Computed values

crystal  space group  system  theory  calculated band gap [eV]
Nb2MoO8  P1, no. 1  (001)-plane biaxial strain: +0.8%  MN12-SX  3.7